Calculated properties

| compound | system | theory | remark | solute segregation energy, referenced to a substitutional site in bulk Al (negative values favour segregation) [eV] |
|---|---|---|---|---|
| fcc Al Σ11 (113)[1-10] symmetric tilt grain boundary containing Ga solute | solute on the Al site 2.5 Å away from the interface plane, boundary area of 0.93 nm² per solute atom | r2SCAN | this method missed its lab check | -0.02 |